Calculations on low-temperature clinopyroxene LiVSi2O6 with r2SCAN+U yield a magnetic moment per atom of 0.00 μB per atom. Calculations on tetragonal BaCu2As2 (I4/mmm) with LDA yield a ρ_calc of 7.19 g cm⁻³ and a density of states at the Fermi energy of 0.45 per eV per atom. With r²SCAN, we obtain for RuAl2 (Fddd) a magnetic moment per atom of 0.00 μB per atom. Calculations on Li2CaSc2O5 (Cm) with HSE06 yield a theoretical band gap of 5.71 eV. With r²SCAN, we obtain for MoRhSi (Pnma) a bulk modulus B0 of 253 GPa. With r2SCAN+rVV10, we obtain for Pb3(IO3)2F4 (C2/m) a volume of 17.5 Å³ per atom. With r2SCAN+U, we obtain for Na3MoF6 (P21/c) (remark: the magnetic order is undecided) a largest atomic magnetic moment of 1.74 Bohr magnetons, a spontaneous magnetization of 0.27 T and an energy of the lowest non-ferromagnetic order relative to the ferromagnetic state of 0.0 meV per magnetic atom. Calculations on orthorhombic LaNiGa2 (Cmcm) with r2SCAN+rVV10 yield a ΔHf of -0.67 eV atom⁻¹. With r2SCAN+U+rVV10, we obtain for monoclinic MnTiI4 (P2/m) (remark: the magnetic order is undecided) a largest atomic magnetic moment of 4.61 Bohr magnetons, a spontaneous magnetization of 0.00 T and an energy of the lowest non-ferromagnetic order relative to the ferromagnetic state of -4 meV per magnetic atom. With r2SCAN+rVV10, we obtain for tetragonal PaSiAs (I4/mmm) a ΔHf of -0.80 eV atom⁻¹. With GGA-PBE, we obtain for cubic Fe2VSi (Fm-3m) a ρ_calc of 7.08 g cm⁻³, a ΔE vs. competing phases of -93 meV/atom, a crystal binding energy relative to isolated atoms of 5.43 eV atom⁻¹ and a density of states at the Fermi energy of 0.61 per eV per atom. With r2SCAN+rVV10, we obtain for orthorhombic KTaN2 (Pna21) a ΔHf of -1.14 eV atom⁻¹. With r²SCAN, we obtain for rhombohedral V2Ni3Si (R-3m) a ΔHf of -0.43 eV atom⁻¹. With r2SCAN+U, we obtain for monoclinic FeThI5Br (Cc) a ρ_calc of 4.88 g cm⁻³ and a ΔE vs. competing phases of 20 meV/atom. With r2SCAN+rVV10, we obtain for tetragonal zircon BiVO4 (I41/amd) a magnetic moment per atom of 0.00 μB per atom. Calculations on monoclinic Sr2CuTaO6 (C2/m) with HSE06 yield a largest atomic magnetic moment of 1.10 Bohr magnetons and a spontaneous magnetization of 0.00 T. With r2SCAN+D3, we obtain for orthorhombic NaAgBi2S4 (Cmc21) a magnetic moment per atom of 0.00 μB per atom. With r²SCAN, we obtain for hexagonal SrZnAl (P63/mmc) a bulk modulus B0 of 36 GPa. With GGA-PBE, we obtain for YMn2Co2 (I4/mmm) a largest atomic magnetic moment of 2.69 Bohr magnetons, a spontaneous magnetization of 0.00 T, an absolute spin polarisation at the Fermi level of 0.0 % and an energy of the lowest non-ferromagnetic order relative to the ferromagnetic state of -124.3 meV per magnetic atom. With r2SCAN+U fit to orders, Monte Carlo, we obtain for Rb2V5O10 (P1) (transition: Curie) a Curie point from a fit to magnetic orderings of 74 K. Calculations on rhombohedral MnW2O7 (R-3) with r2SCAN+U yield a largest atomic magnetic moment of 4.23 Bohr magnetons, a spontaneous magnetization of 0.00 T and an energy of the lowest non-ferromagnetic order relative to the ferromagnetic state of -2 meV per magnetic atom. With HSEsol, we obtain for tetragonal Ba3SnO5 (I4/mcm) a volume of 17.8 Å³ per atom. With r2SCAN+rVV10, we obtain for monoclinic NaCuSiS3 (Cc) a ΔHf of -0.83 eV atom⁻¹. With r2SCAN+D4, we obtain for rhombohedral Ag3BiS3 (R3c) a magnetic moment per atom of 0.00 μB per atom.